DFT results

Within r2SCAN ΔSCF on r2SCAN+rVV10 geometries, a C atom (in a molecule with no bond to the surface; bonded to 2 H, C and As; one of 3 alike) of intact adsorbed AsEt3 on α-cristobalite SiO2(101) with 4.9 single silanols per nm² (coverage 0.61 per nm²) (remark: its lab check passed, but had no case like this) is found to have a core-level C 1s binding energy (from the vacuum level of the adsorbate-free surface, calibrated to one measured line) of 289.97 eV.